Computed values

| compound | space group | functional | remark | theoretical absorption onset relative to the band gap [eV] | photon energy hν at the 10 per micron onset of direct absorption [eV] | linear absorption coefficient (direct transitions, 589 nm) [per μm] | photovoltaic efficiency limit of a 0.5 μm film from direct optical transitions [%] |
|---|---|---|---|---|---|---|---|
| HfI₄ | C2/c | r²SCAN shifted to the HSE06 gap+SOC | - | 0.19 | 3.00 | 0.00 | 7.6 |
| Sr₃Ce₂HfP₆ | C2/m | r²SCAN+rVV10 shifted to the HSE06 gap | - | 0.59 | 1.45 | 59 | 15.4 |
| ErAl₃C₃ | P6₃/mmc | r²SCAN shifted to the HSE06 gap | 4f levels left out | 1.21 | 2.17 | 7.0 | 5.6 |
| HgBeTe₂ | Pmc2₁ | r²SCAN+rVV10 shifted to the HSE06 gap | - | 0.36 | 2.54 | 4.9 | 22.9 |
| RbV₂MoO₈ | P1̄ | r²SCAN+U shifted to the HSE06 gap | - | 0.08 | 3.06 | 1.5 | 26.8 |
| BiInS₃ | Pnma | r²SCAN shifted to the HSE06 gap+SOC | - | 0.24 | 2.52 | 1.3 | 17.5 |
| RbTbTe₂ | R3̄m | r²SCAN+rVV10 shifted to the HSE06 gap | 4f levels left out | 0.99 | 2.96 | 0.00 | 3.4 |
| LiTl₃Zr₃S₈ | R3̄m | r²SCAN shifted to the HSE06 gap | - | 0.26 | 2.05 | 10 | 24.9 |
| Pb3O2I2 | Pnma | r²SCAN shifted to the HSE06 gap+SOC | - | 0.23 | 3.10 | 0.00 | 6.9 |
| GeP₂S₆ | R3 | r²SCAN+rVV10 shifted to the HSE06 gap | - | 0.18 | 2.77 | 4.5 | 20.6 |
| Na2Ag2ThTe4 | C2/m | r²SCAN+rVV10 shifted to the HSE06 gap | - | 0.75 | 2.62 | 4.4 | 14.2 |
| LiN3 | C2/m | r²SCAN shifted to the HSE06 gap | - | 0.50 | 5.88 | 0.00 | 0.0 |